## CoPdNi (I4mm), (110) facet, 7.3 Å thick film
DFT-PBEsol results
mean distance to the nearest neighbour: 2.401 Å
distance between the film's outermost nuclei: 5.713 Å
shortest distance between two atoms: 2.316 Å